First-principles data

Ca3Mg in Pm-3m | PET-OMat-S (machine-learned potential) | formation energy: -0.02 eV per atom